DFT results

We ran r2SCAN on HSE06 geometries on a vacancy on the Zn sublattice next to an interstitial H atom in InGaZnO4 (indium gallium zinc oxide) (#10) (Ga and Zn ordered in rows, charge 0, spin 1/2, about C1 symmetry, nucleus: O with 1 Ga at 1.94 Å and 3 In at 2.21 to 2.23 Å, 2.67 Å from the atom with the most spin) (remark: this charge is never the stable one) and found that its quadrupole coupling eQVzz/h of ¹⁷O is -1.44 MHz and its net spin on the atom (in its Voronoi cell) is 0.046 electrons. When the reaction O-H* + AlMe2(OiPr) → O-AlMe(OiPr)* + CH4 (AlMe2(OiPr) = isopropoxodimethylaluminium) on methyl-functionalized amorphous SiO2 (model of SiOCH) with 2.8 Si-CH3/nm² and 1.4 OH/nm² (1.45 nm² slab cell, gas phase at 10 Pa) is calculated with transition-state theory on rev-vdW-DF2//r2SCAN+rVV10 (remark: this method missed its lab check on sticking probabilities; one patch of a glass that a learned potential made; the slab may have a lower form; with estimated vibrations), the log10 of the rate constant of the reaction from the adsorbed state in s⁻¹ (250 °C) is 9.3. When the CHC adlayer on the Al-terminated RuAl(100) surface (1.07 nm² of surface per periodic cell) is calculated with r2SCAN+rVV10//rev-vdW-DF2 (remark: not checked against measurements; at best metastable in rev-vdW-DF2), the mean formation energy per adsorbate (11.2 per nm², against CH4(g) and H2(g)) is 4.22 eV. We ran r2SCAN+rVV10//rev-vdW-DF2 on the surface reaction COOH* → CO2* + H* on the Al-terminated γ-TiAl(110) surface (remark: not checked against measurements; the slab's lower magnetic state isn't used) and found that its reaction energy (each species adsorbed separately) is -1.06 eV. When acetylacetone (enol) adsorbed on bare monoclinic HfO2(001) (undissociated, 0.95 molecules/nm²) is calculated with RPBE-D3//r2SCAN+rVV10 (remark: the surface is metastable, as it has a lower form; at best metastable, as a reacted form is lower in r2SCAN+rVV10; a bond of the surface opens), the adsorption energy (negative if bound) is -1.81 eV. We ran r2SCAN+rVV10 on the reaction Si-H + CH3OH → Si-OCH3 + H2 of one molecule with one Si-H bond in Si44N62H26 model of a-SiN:H with 20% hydrogen content (at one 1.48 Å bond picked for a low transition state, with the attacked Si bonded to 1 H and 3 N, and the leaving H to 1 Si, before the molecule comes) (remark: the glass is a bond-switching model) and found that its Bader charge of the attacked Si is 2.96 e and its Bader charge of the leaving H is -0.66 e. When CpH on the Hf/N-terminated HfN(100) surface is calculated with rev-vdW-DF2 (remark: this method missed its lab check; the program warned about an electronic state), the adsorption energy (negative if bound) is -1.72 eV and the formation energy (against CH4(g) and H2(g)) is 4.28 eV. When an interstitial Mn atom in h-boron nitride is calculated with DFT-HSE06, the distance from the Mn atom to its nearest neighbour, N (charge +2) is 2.30 Å, the distance from the Mn atom to its nearest neighbour, B (charge +1) is 2.31 Å, the distance from the Mn atom to its nearest neighbour, B (charge 0) is 2.26 Å and the distance from the Mn atom to its nearest neighbour, N (charge -1) is 1.97 Å. We ran HSE06 ΔSCF on r2SCAN+rVV10 geometries on a Cl atom (in Cl3Hf; bonded to Hf, and to Al of the surface) of reacted HfCl4 (split into Cl3Hf (on Al and O) and Cl (on Al)) on bare, unpassivated amorphous Al2O3 (areal coverage of 0.90 per square nanometer) (remark: not checked against measurements; one small patch, and a learned potential made the glass; other products may be lower) and found that its core-level Cl 2p3/2 binding-energy shift (relative to Cl bonded to Hf in gaseous HfCl4) is 0.04 eV. When substitutional Ag in Mo (molybdenum) (#229) is calculated with optB86b-vdW on r2SCAN geometries (remark: not checked against measurements), the solution energy (against bulk Ag) is 1.83 eV. When the gas-phase electron-impact dissociative ionization SiHClBr2 + e⁻ → H⁺ + SiClBr2 + 2e⁻ is calculated with CCSD(T)//ωB97X-D3(BJ) (remark: not checked against measurements), the thermochemical threshold energy at 0 K is 17.42 eV. When an isolated Cu adatom on a pseudomorphic Ni monolayer on Co(0001) is calculated with transition-state theory on r2SCAN+rVV10 with RPBE's prefactor (remark: not checked against measurements; the added element's arrangement is assumed; only a scale, as the barrier is under 3 kT), the rate per path of hopping in the easiest direction (25 °C) is 1.5e+11 s⁻¹, the rate per path of hopping in the easiest direction (100 °C) is 2.4e+11 s⁻¹, the rate per path of hopping in the easiest direction (250 °C) is 4.2e+11 s⁻¹ and the rate per path of hopping in the easiest direction (400 °C) is 5.6e+11 s⁻¹. We ran DFT-r2SCAN on interstitial Ir in diamond cubic Si (Fd-3m) (in its lowest form at each charge) and found that its lowest principal value of the elastic dipole (positive if it expands the crystal) (charge 0) is 4.6 eV, its middle principal value of the elastic dipole (positive if it expands the crystal) (charge 0) is 6.3 eV and its highest principal value of the elastic dipole (positive if it expands the crystal) (charge 0) is 10.4 eV. When gaseous CrOF4 (name: tetrafluorooxochromium) is calculated with ωB97M-V//ωB97X-D3(BJ) (remark: spin-contaminated), the change in the cation's energy on relaxing from the neutral's geometry (the cation is rearranged) is -2.08 eV. When [Bi(C2H8NO)(OH)(H2O)5]³⁺(aq) (distorted pentagonal bipyramidal, singlet, ligand bound by 1 alcohol OH, protonated at amine N and coordinated alcohol O; ligand, in any protonation state: ethanolamine) is calculated with ωB97M-V/SMD//B3LYP-D4 with no outer waters, the Wiberg bond order from Bi to the ligand's alcohol OH is 0.22, the Wiberg bond order from Bi to hydroxide is 0.66, the lowest Wiberg bond order from Bi to water is 0.10 and the highest Wiberg bond order from Bi to water is 0.26. When the reaction RuO(PhEt)* → RuO* + PhEt* on Ru(0001) (PhEt: ethylbenzene) is calculated with RPBE//rev-vdW-DF2 (remark: DFT didn't follow the whole path; an earlier saddle may be higher), the activation barrier from the adsorbed reactant is 1.55 eV. When the reaction GeH4(g) + H* → GeH3* + H2(g) (exchange with a surface group; the molecule's Ge atom gives one of its own H atoms to the leaving group, and takes the surface's) at a surface Si atom on H-covered Si(001)-(2×1) whose reaction site has one P atom directly underneath (cell cross-section 2.36 nm² parallel to the surface) is calculated with r2SCAN+rVV10 (remark: the saddle covers only part of the step), the lower bound on the transition state's imaginary frequency is 1141 cm-1. When AlBrI3* → AlI3* + Br* on Al/Sc-terminated Al3Sc(111) is calculated with RPBE//rev-vdW-DF2 (remark: a lower path, on which other bonds change too, may exist), the activation barrier from the adsorbed reactant is 0.83 eV. We ran DFT (LDA) on (Zn, Si)-codoped w-Al0.75Sc0.25N with Zn on 2.08% and Si on 2.08% of cation sites (stress-free, single Al34Sc12SiZnN48 special quasirandom structure, collective polarization reversal through the hexagonal-BN-like intermediate) (remark: the same calculation in r2SCAN+rVV10 missed its lab check; real films switch at far lower fields) and found that its intrinsic coercive field from the path's steepest slope (forward) is 13.7 MV/cm and its intrinsic coercive field from the path's steepest slope (backward) is 12.9 MV/cm. We ran r2SCAN+rVV10//rev-vdW-DF2 on the reaction Ti(N(CH3)2)2* → Ti(CH3NCH2)(N(CH3)2)* + H* on Al-terminated Al3Ti(110) (remark: this method puts whole depositions too far uphill; may include the slab's own magnetism; the program warned about an electronic state) and found that its reaction energy (each species adsorbed separately) is 0.20 eV. When slip by 1/6[11-2] on the (111) plane in InP (indium monophosphide) (#216) (slip between the narrowly spaced planes (glide set), 3% out-of-plane tension, p–V-type work against that constant normal stress counted) is calculated with LDA on r2SCAN geometries (remark: not checked against measurements), the unstable stacking fault energy (relaxed only along the normal) is 1063 mJ/m² and the fault energy after the whole slip (relaxed only along the normal) is 23.3 mJ/m². When gaseous W(CF3)F5⁻ (doublet, anion of: pentafluoro(trifluoromethyl)tungsten) is calculated with ωB97X-D3(BJ), the Hirshfeld charge on the W atom is 0.66 e, the Hirshfeld charge on the trifluoromethyl ligand is -0.40 e, the least positive Hirshfeld charge on one lone F on the central W is -0.30 e, the most positive Hirshfeld charge on one lone F on the central W is -0.20 e, the Hirshfeld spin population on the W atom is 0.78 and the Hirshfeld spin population on the trifluoromethyl ligand is 0.03. We ran PBEsol on r2SCAN geometries on Cl on O's site (2.1 Å into the monoclinic ZrO2(010) from the electrode's outer plane; nearest its centre are Cl at 0.0 Å, Ti at 2.4 Å and Zr at 2.5 Å) in a stack of TiN(001)/monoclinic ZrO2(010)/TiN(001) capacitor with excess oxygen (5.5 atoms/nm²) (remark: atoms' shifts narrowly missed their lab check; one small model of the interface) and found that its initial-state Ti 2p binding-energy shift caused by the defect (one atom 2.4 Å from the defect's centre) is -0.46 eV, its initial-state Zr 3d binding-energy shift caused by the defect (one atom 2.5 Å from the defect's centre) is -0.09 eV, its initial-state O 1s binding-energy shift caused by the defect (one atom 2.5 Å from the defect's centre) is -0.24 eV, its initial-state Zr 3d binding-energy shift caused by the defect (one atom 2.7 Å from the defect's centre) is -0.06 eV, its initial-state O 1s binding-energy shift caused by the defect (one atom 2.7 Å from the defect's centre) is -0.01 eV and its initial-state O 1s binding-energy shift caused by the defect (one atom 2.8 Å from the defect's centre) is -0.20 eV. We ran harmonic transition-state theory on optB88-vdW//rev-vdW-DF2 on AlBrCl2_ads → AlBrCl_ads + Cl_ads on aluminum-terminated Al3Ta(110) (remark: the same calculation in rev-vdW-DF2 missed its lab check on barriers) and found that its log10 of the forward rate constant in s⁻¹ (200 °C) is 7.8, its log10 of the forward rate constant in s⁻¹ (300 °C) is 8.7, its log10 of the forward rate constant in s⁻¹ (400 °C) is 9.4, its log10 of the backward rate constant in s⁻¹ (300 °C, per site at unit coverages) is 12.2 and its log10 of the reaction probability per collision from the gas (300 °C) is 0.0.